First-principles data

According to r2SCAN+D3(BJ), the (010) facet of Sc6PAs5 (#12) (d_slab = 17.1 Å) has a work function Φ of 4.33 eV.